First-principles data

Formula, Symmetry, Case, Functional, Remark, Result
Zr3Ta5N8 (zirconium tantalum nitride), "Amm2, orthorhombic", keeping the Ta5Nb3N8 lattice, r2SCAN, -, elastic Debye temperature 620.1 K
PbHg4S5 (lead mercury sulfide), "I4/mmm, tetragonal", external pressure of 1 GPa, r2SCAN, -, change in volume -1.428 %
Ge4SiC5, "R3m, rhombohedral", -, MS1, -, density of states within about 0.2 eV of the Fermi level 0.147 states/eV per atom
Cr2Au5Si (chromium gold silicide), "Pbam, orthorhombic", -, LDA, not the ground state, density of states within about 0.4 eV of the Fermi level 0.470 states/eV per atom; spin polarisation near the Fermi level -0.01 %; largest spin moment on one atom 3.571 μB
Be3HgS4 (beryllium mercury sulfide), "P-43m, cubic", -, HSE06, -, formation energy -0.85 eV/atom
Hf3SnSe7Te, "P3m1, trigonal", -, MACE-MPA-0 (machine-learned potential), doubtful: it includes the strain energy of another functional's geometry, formation energy -1.05 eV/atom
VNi7 intermetallic, "P-6m2, hexagonal", -, PBEsol, "doubtful: the average over energy may be far from the value at the Fermi level itself, and can even change the other way", density of states within about 0.2 eV of the Fermi level 1.603 states/eV per atom
AgAuAl intermetallic, "Amm2, orthorhombic", -, PET-OMat-S (machine-learned potential), -, highest zone-centre vibration of the computed cell 247.9 cm⁻¹; energy relative to the Fmm2 order 7.102 meV/atom
C3H12AlN, "R3m, rhombohedral", -, HSE06+D3(BJ), -, volume 9.1 Å³/atom
ScPd6Bi, P4/mmm, -, SevenNet-l3i5 (machine-learned potential), without LO-TO splitting, highest zone-center phonon 213 cm-1
CrCu3 intermetallic, "Pmmn, orthorhombic", (001) plane strained biaxially by +1%, PET-OMat-S (machine-learned potential), -, "energy relative to the unstrained cell 1.654 meV/atom; mean in-plane stress, positive in tension 2.108 GPa"
Ti8SiGeC4S2, "Imm2, orthorhombic", external pressure of 8 GPa, PBEsol, -, density of states within about 0.4 eV of the Fermi level 0.322 states/eV per atom